formula, case, method, remark, magnitude of the difference between its faces' vacuum levels [eV]
"isolated (10-10)-oriented La2O3 film with 4 cation layers, taken from the hexagonal P-3m1 structure", "hkl for a 3.9 × 3.9 × 6.1 Å cell, 2×1 in-plane cell, +5 H2O per face per 48 Å²", LDA on r2SCAN+rVV10 geometries, not checked against measurements; sensitive to the arrangement of H, 0.00